formula & system & functional & result \\
\hline
adsorbed cyclo-CH$_2$CH$_2$CH$_2$CHCH on hexagonal MoSi$_2$(10$\bar{1}$1) with Si termination & - & rev-vdW-DF2 & minimum bond length from adsorbed-species carbon to surface silicon 1.92 Å; r$_{max}$(C–C), adsorbate-internal bonds 1.56 Å \\
Ni/Si-terminated NiSi(111) with adsorbed CO & - & rev-vdW-DF2 & minimum bond length from adsorbed-species carbon to surface silicon 2.04 Å; intra-adsorbate C–O bond length 1.18 Å \\
C$_2$H$_2$ adsorbed on a bare CoSi$_2$(111) slab with a Si-Co-Si surface trilayer & non-dissociative adsorption, θ = 0.91 nm⁻² & rev-vdW-DF2 & min. d(C–Si), adsorbate C to surface Si 1.88 Å \\
CHNH$_2$/C54-TiSi$_2$(111) (Si-terminated) & - & rev-vdW-DF2 & minimum bond length from adsorbed-species carbon to surface silicon 1.81 Å; minimum bond length from adsorbed-species carbon to surface titanium 2.29 Å; minimum bond length from adsorbed-species nitrogen to surface titanium 2.27 Å; intra-adsorbate C–H bond length 1.09 Å; intra-adsorbate C–N bond length 1.42 Å; intra-adsorbate N–H bond length 1.02 Å \\